Calculations on La2CuFeO6 (R-3, #148) with r2SCAN+U yield a rms displacement along one axis at 298 K (La) of 0.074 Å, a rms displacement along one axis at 298 K (Cu) of 0.056 Å, a rms displacement along one axis at 298 K (Fe) of 0.059 Å and a rms displacement along one axis at 298 K (O) of 0.093 Å.
Calculations on BaSr2S3 (P-3m1, #164) with r2SCAN+rVV10 yield a rms displacement along one axis at 298 K (Ba) of 0.094 Å, a rms displacement along one axis at 298 K (Sr) of 0.093 Å and a rms displacement along one axis at 298 K (S) of 0.096 Å.
Calculations on M'-type dysprosium tantalate with r²SCAN yield a rms displacement along one axis at 298 K (Dy) of 0.061 Å, a rms displacement along one axis at 298 K (Ta) of 0.055 Å and a rms displacement along one axis at 298 K (O) of 0.075 Å.
With r2SCAN+rVV10, we obtain for PbBi2Po2S2 (R-3m, #166) a rms displacement along one axis at 298 K (Pb) of 0.119 Å, a rms displacement along one axis at 298 K (Bi) of 0.120 Å, a rms displacement along one axis at 298 K (Po) of 0.110 Å and a rms displacement along one axis at 298 K (S) of 0.113 Å.
With r²SCAN, we obtain for Cu4FeGe2S7 (C2) a rms displacement along one axis at 298 K (Cu) of 0.119 Å, a rms displacement along one axis at 298 K (Fe) of 0.099 Å, a rms displacement along one axis at 298 K (Ge) of 0.087 Å and a rms displacement along one axis at 298 K (S) of 0.092 Å.
Calculations on ordered Mg0.125Zn0.875O (Cm, #8) with r²SCAN yield a rms displacement along one axis at 298 K (Mg) of 0.082 Å, a rms displacement along one axis at 298 K (Zn) of 0.086 Å and a rms displacement along one axis at 298 K (O) of 0.084 Å.
With r2SCAN+U, we obtain for CaFeP2O7 (P-1, #2) a rms displacement along one axis at 298 K (Ca) of 0.116 Å, a rms displacement along one axis at 298 K (Fe) of 0.083 Å, a rms displacement along one axis at 298 K (P) of 0.074 Å and a rms displacement along one axis at 298 K (O) of 0.097 Å.
Calculations on Ba2VS3F2 (Pnma) with r²SCAN yield a rms displacement along one axis at 298 K (Ba) of 0.098 Å, a rms displacement along one axis at 298 K (V) of 0.101 Å, a rms displacement along one axis at 298 K (S) of 0.117 Å and a rms displacement along one axis at 298 K (F) of 0.115 Å.
With r²SCAN, we obtain for Y4C7 (P21/c, #14) a rms displacement along one axis at 298 K (Y) of 0.071 Å and a rms displacement along one axis at 298 K (C) of 0.079 Å.
Calculations on CuHgSeCl (Pbam, #55) with r²SCAN yield a rms displacement along one axis at 298 K (Cu) of 0.164 Å, a rms displacement along one axis at 298 K (Hg) of 0.162 Å, a rms displacement along one axis at 298 K (Se) of 0.132 Å and a rms displacement along one axis at 298 K (Cl) of 0.162 Å.
Calculations on LaMgAuP2 (P3m1, #156) with r²SCAN yield a rms displacement along one axis at 298 K (La) of 0.079 Å, a rms displacement along one axis at 298 K (Mg) of 0.097 Å, a rms displacement along one axis at 298 K (Au) of 0.125 Å and a rms displacement along one axis at 298 K (P) of 0.083 Å.
With r2SCAN+rVV10, we obtain for Ba2HI2F (P-4m2, #115) a rms displacement along one axis at 298 K (Ba) of 0.109 Å, a rms displacement along one axis at 298 K (H) of 0.170 Å, a rms displacement along one axis at 298 K (I) of 0.122 Å and a rms displacement along one axis at 298 K (F) of 0.123 Å.
Calculations on ZnCrTeO6 (P-31c, #163) with r²SCAN yield a rms displacement along one axis at 298 K (Zn) of 0.090 Å, a rms displacement along one axis at 298 K (Cr) of 0.064 Å, a rms displacement along one axis at 298 K (Te) of 0.060 Å and a rms displacement along one axis at 298 K (O) of 0.075 Å.
With r²SCAN, we obtain for hafnium diphosphide (HfP2) (Pnma, #62) a rms displacement along one axis at 298 K (Hf) of 0.058 Å and a rms displacement along one axis at 298 K (P) of 0.068 Å.
With r2SCAN+rVV10, we obtain for Pb7SnTe8 (Fm-3m) a rms displacement along one axis at 298 K (Pb) of 0.136 Å, a rms displacement along one axis at 298 K (Sn) of 0.151 Å and a rms displacement along one axis at 298 K (Te) of 0.108 Å.
With r2SCAN+rVV10, we obtain for AlGeSe (R-3m) a rms displacement along one axis at 298 K (Al) of 0.108 Å, a rms displacement along one axis at 298 K (Ge) of 0.108 Å and a rms displacement along one axis at 298 K (Se) of 0.108 Å.